formula; space group; system; functional; remark; result
BaIn₂S₂Se₂; Cccm, orthorhombic; -; DFT (r2SCAN); -; "lowest ω_opt(Γ) (< 0 if imaginary) 42.79 cm^-1; average high-frequency dielectric constant 5.186; long-wavelength refractive index n_∞ averaged over polarisation directions 2.277"
RhSi2; Fm-3m; -; PET-OMat-S (machine-learned potential); -; enthalpy of formation -0.49 eV atom⁻¹
ordered CdSe₀.₆Te₀.₄; R3m, rhombohedral; under uniaxial strain of +0.75% in the [0001] direction; DFT (r2SCAN); -; cell volume per atom 31.4 A^3/atom
Rb₄Na₂AsP; P6̄m2, hexagonal; -; DFT (PBEsol); without LO-TO splitting; maximum zone-center phonon frequency (no LO-TO splitting) 157 cm^-1
BaCoSO; P2₁/m, monoclinic; -; r²SCAN+rVV10; -; magnetic moment 0.00 μ_B/atom
SrAuSb; Amm2, orthorhombic; -; DFT-LDA; -; N(E) within ~0.4 eV of E_F 0.259 states/eV per atom
ordered BeBr₁.₅I₀.₅; Cm, monoclinic; -; CAM-B3LYP; -; theoretical bandgap 8.86 eV
KGaTe₂; I4̄2d, tetragonal; -; AM05; -; theoretical minimum vertical band gap 1.412 eV